* ScB5N6 (Amm2), keeping the AlB5N6 lattice: revPBE (remark: doubtful) electron effective mass m* 0.68 m0
* ordered Ge0.5Sn0.5SSe, atomically thin sheet, -2.4% uniaxial strain along the shortest lattice vector: r2SCAN ionisation energy 6.01 eV
* theta-Al2O3, +0.8% axial strain in the [010] direction: HSE06@PBE calculated band gap E_g 6.66 eV [experiment: unstrained Al2O3 (θ, C2/m): band gap 7.4 eV]
* In2TiMoO6 (P4/mmm): PBE calculated band gap E_g 0.00 eV
* L10 ZnPt (P4/mmm), at 6 GPa: PBE near-Fermi-level density of states (DOS, window half-width ≈ 0.2 eV) 0.217 states/eV per atom, mean magnitude of the group velocity on the Fermi surface 11.61 10⁵ m/s
* TiTaCu6 (Pmm2): PBEsol formation energy per atom -0.02 eV/atom
* TiBr4 (C2/c), +1.2% biaxial strain in the (001) plane: PBE+D3(BJ) ΔE vs. the undeformed cell 0.318 meV/atom, mean in-plane stress σ_∥ (positive = tensile) 0.248 GPa
* NiPdCoFe3 (Amm2), +0.75% axial strain in the [001] direction: MACE-MPA-0 (machine-learned potential) ΔE vs. the undeformed cell 0.163 meV/atom, uniaxial tensile stress (negative in compression) 0.566 GPa